DFT results

Task: estimate the DD-PBE0 on HSE06 geometries result for Mn_Ga–N_i in hexagonal GaN (charge -1, spin 2, about Cs symmetry, nucleus: Ga with 4 N at 1.92 to 1.96 Å, 3.07 Å from the atom with the most spin, mean of 2 alike) (remark: the isotropic part lacks core polarization).
Answer: isotropic hf interaction constant a of ⁶⁹Ga 8.48 MHz and Ga-69 dipolar hyperfine constant A_dip (A∥ = A_iso + 2A_dip) 0.78 MHz

Task: estimate the PBEsol on HSE06 geometries result for Sr_Ga in β-Ga2O3 (charge 0, spin 1/2, on the Ga site with 6 O at a mean 2.00 Å, about C1 symmetry, nucleus: Ga with 4 O at 1.81 to 1.90 Å, 1.9 Å from the atom with the most spin) (remark: a lower, rearranged state exists; the isotropic part lacks core polarization).
Answer: isotropic hf interaction constant a of ⁶⁹Ga -50.8 MHz and Ga-69 dipolar hyperfine constant A_dip (A∥ = A_iso + 2A_dip) 1.13 MHz

Q: What does r²SCAN on HSE06 geometries give for N_As–Sn_Ga in zinc-blende GaAs [F-43m] (charge 0, spin 1/2, about C3v symmetry, nucleus: Ga with 1 N at 2.03 Å and 3 As at 2.47 to 2.52 Å, 2.03 Å from the atom with the most spin, mean of 3 alike) (remark: a mean over unlike nuclei or directions; the isotropic part lacks core polarization; in a test radical the isotropic part was over 25% off the all-electron value)?
A: The isotropic hf interaction constant a of ⁶⁹Ga is 42.1 MHz and the Ga-69 dipolar hyperfine constant A_dip (A∥ = A_iso + 2A_dip) is 3.34 MHz.

Task: estimate the hybrid DFT (HSE06) result for Cd_Ga–O_P in 3C-GaP (charge -1, spin 1/2, about C3v symmetry, nucleus: Ga with 4 P at 2.36 to 2.38 Å, 4.0 Å from the atom with the most spin, mean of 6 alike) (remark: this charge is never the stable one; probably depends on the cell's size; the isotropic part lacks core polarization).
Answer: isotropic hf interaction constant a of ⁶⁹Ga 113 MHz and Ga-69 dipolar hyperfine constant A_dip (A∥ = A_iso + 2A_dip) 2.90 MHz